First-principles data

| Compound | Symmetry | Method | Average distance from Pb to its 3 nearest neighbors [Å] |
|---|---|---|---|
| triclinic Sn₅PbO₈ | P1̄ | r2SCAN+rVV10 | 2.170 |